AsGaInN in Pc, no. 7 (2 + 2 superlattice) was studied in DFT (PBEsol), where its mean distance from Ga to its nearest neighbour equals 1.986 Å and its mean distance from In to its nearest neighbour equals 2.229 Å.